Calculated properties

* Ag2Au6Al (Immm): DFT (r2SCAN) mean interatomic distance between gold and its 12 nearest neighbouring atoms 2.897 Å
* Mg₂AuAl (Fmmm, no. 69): DFT (r2SCAN) mean interatomic distance between gold and its 12 nearest neighbouring atoms 2.923 Å